Task: estimate the at 0 K, r2SCAN+rVV10 result for CaMgTe₂ (Pmc2₁, no. 26).
Answer: max. clamped EO coefficient rij 10.34 pm/V, clamped n³r along the optimal direction 144.2 pm/V and maximum clamped n³r/ε (ε along the applied field) 7.57 pm/V

Task: estimate the r2SCAN with spin-orbit coupling result for HgGeSe₃ (C222₁, no. 20).
Answer: energy separation between the valence-band maximum and the split-off band in r2SCAN 0.361 eV, r2SCAN spin splitting at the valence band maximum 3 meV, r2SCAN-calculated Rashba SOC parameter α of the VB edge 0.16 eV Å, single-axis spin fraction at the valence band edge in r²SCAN 80 % and overall proportion of VBM spin polarization along one axis from r2SCAN 80 %